Computed values

crystal; space group; method; remark; mixing energy relative to Ag2CuNTe4 and Ag2AuNTe4 in the P-421m structure [meV per atom]
tetragonal Ag4CuAuN2Te8; P-4; PET-MAD-S 1.6 (machine-learned potential); doubtful: the cell and its end members may not have kept one structure; 2.133